Simulation summary

HSE06 gives CuHfSc (space group P4/nmm, no. 129) a calculated band-gap energy of 0.00 eV. WC gives a (010) film of ScZrZn3 (about 13 Å thick (on the ordered crystal's own axes), with Lu for the outermost Sc) a calculated band-gap energy of 0.00 eV. HSE06 gives ST12 germanium a calculated band-gap energy of 0.97 eV. PBEsol predicts that Ba2GeAs2 (space group P2_1/c, no. 14) has a calculated band-gap energy of 0.51 eV. HSEsol gives the (010) surface of Y2S2Se (space group Immm) (10.7 Å film) a calculated band-gap energy of 2.85 eV. HISS gives the (11-20) surface of Na6AsBi (space group P-6m2) (13.1 Å film) a calculated band-gap energy of 0.54 eV. HSE12 predicts that HgCu2GeTe2S2 (space group Fmm2, no. 42) has a calculated band-gap energy of 0.74 eV. LAK gives AgTl3Rb2O2S (space group Pmm2, no. 25) a calculated band-gap energy of 0.23 eV. HSE03 predicts that the Mg2Ba3 (101) surface (space group P4/mmm, no. 123) (thickness t = 12.6 Å) has a calculated band-gap energy of 0.00 eV. HSE06 predicts that the Ir2ZrSi (001) surface (space group Cmcm, no. 63) (thickness t = 3.4 Å) has a calculated band-gap energy of 0.00 eV. HSE06 predicts that the Pd6La2B (0001) surface (space group P-3m1, no. 164) (thickness t = 21.2 Å) has a calculated band-gap energy of 0.00 eV. HSE06 gives the SnCaBa (001) surface (space group Pnma, no. 62) (thickness t = 14.3 Å) a calculated band-gap energy of 0.66 eV. r2SCAN+SOC gives the (110) surface of TiTa2Nb2 (space group C2/m) (8.7 Å film) a calculated band-gap energy of 0.00 eV. PBEsol predicts that Ni3Pd3C2 (space group C2) has a calculated band-gap energy of 0.00 eV. N12-SX predicts that Sc3Y5As8 (space group R-3m, no. 166) has a calculated band-gap energy of 0.00 eV. r2SCAN gives the FeBaSi3 (100) surface (space group I4mm, no. 107) (thickness t = 12.7 Å) a calculated band-gap energy of 0.00 eV. HSE06 gives Zr3PbSr2F18 (space group Immm, no. 71) a calculated band-gap energy of 7.37 eV. r2SCAN gives the (110) surface of Y5Ag (space group P4/mmm) (7.5 Å film) a calculated band-gap energy of 0.00 eV. Experimentally, bulk V2CGe (MAX phase, P63/mmc) has a band gap of 0 eV (a metal, no gap). r2SCAN+D3(BJ)-ATM gives the MAX-phase V2CGe (11-20) surface (thickness t = 7.4 Å) a calculated band-gap energy of 0.00 eV. HSE06 gives the (100) surface of ScFeC2 (space group P4/nmm) (8.3 Å film) a calculated band-gap energy of 0.00 eV. HSE06 gives the Ga2Mn2Sc2C (100) surface (space group C2/m, no. 12) (thickness t = 8.7 Å) a calculated band-gap energy of 0.00 eV. LDA predicts that TiNiAl5 (space group P4/mmm) has a calculated band-gap energy of 0.00 eV. sX-LDA predicts that ScLuO2 (space group R-3m, no. 166) has a calculated band-gap energy of 0.00 eV. HISS gives Ni2Sr2As2N (space group P-1, no. 2) a calculated band-gap energy of 0.00 eV.